First-principles data

(101)-oriented alpha-cristobalite SiO2 with 4.9 Q3 Si-OH surface sites per nm², band of the symmetric C-H stretch of CH3 bonded to O (one mode per cell) at the reacting site after the step O-HfCl3* + MeOH → O-HfCl2(OMe)* + HCl (earlier: HfCl4 binds at O-H and loses Cl as HCl), supercell cross-section 1.6 nm² by r²SCAN+rVV10 (remark: the product may have lower forms) -> average interatomic distance in the bonds that stretch 1.094 Å, k∥ (Cartesian, interatomic, along the bond) 29.7 eV/Å²